DFT results

r2SCAN predicts that the (2-1-14) surface of MgInGaF6 (P312) (ending in MgInGaF6 over MgInGaF6, from the bulk band edges) has a conduction band minimum below the vacuum level of 2.59 eV.